r2SCAN+rVV10 gives Ba7SrPt3 in #8 a heat of formation of -0.6 eV per atom.
r2SCAN meta-GGA predicts that Li2PaS3 in #12 has a heat of formation of -1.7 eV per atom.
r2SCAN+U+rVV10 gives VO(SO4)·5H2O in Pmn21 a heat of formation of -1.4 eV per atom.
r2SCAN meta-GGA predicts that Ca3W3N5 in #2 has a heat of formation of -0.7 eV per atom.
r2SCAN+rVV10 predicts that Cs2NaNbBr6 in #225 has a heat of formation of -1.6 eV per atom.
r2SCAN+rVV10 gives CsAuSeS2 in #15 a heat of formation of -0.6 eV per atom.
r2SCAN meta-GGA gives MnNi9Al2 in #123 a heat of formation of -0.3 eV per atom.
r2SCAN+U gives Cs2NaTi3F12 in #166 a heat of formation of -3.5 eV per atom.
r2SCAN meta-GGA predicts that K4CuPu3O12 in Im-3m has a heat of formation of -2.3 eV per atom.
r2SCAN meta-GGA gives Sr3Zn2Al2 in #57 a heat of formation of -0.2 eV per atom.
r2SCAN meta-GGA predicts that LaCu2Ge3 in #139 has a heat of formation of -0.4 eV per atom.
r2SCAN meta-GGA gives Na2In2(HPO4)4·H2O in #2 a heat of formation of -2.0 eV per atom.
r2SCAN meta-GGA predicts that NbPt2Cu in #139 has a heat of formation of -0.6 eV per atom.
r2SCAN+rVV10 predicts that C7H6INO4S in #14 has a heat of formation of -0.3 eV per atom.
r2SCAN+rVV10 gives In2GeTe6 in #15 a heat of formation of -0.1 eV per atom.
r2SCAN+rVV10 predicts that TlAs4O6Br in P6/mmm has a heat of formation of -1.2 eV per atom.